First-principles data

Within SevenNet-l3i5 (machine-learned potential), HfMoCN (space group No. 156) is found to have a Voigt–Reuss–Hill shear modulus of 114.8 GPa, an E_VRH of 304.4 GPa, a second-order elastic constant C11 of 418.5 GPa, a second-order elastic constant C12 of 193.9 GPa, a second-order elastic constant C13 of 215.0 GPa and a second-order elastic constant C33 of 576.4 GPa. Within PBE, the (0 1 0) surface plane of herzenbergite (SnS) (t_film = 4.0 Å) is found to have an average nearest-neighbour interatomic distance of 2.567 angstrom, a slab thickness d between the centres of the outermost atoms of 1.855 angstrom and a shortest interatomic distance d_min of 2.567 angstrom.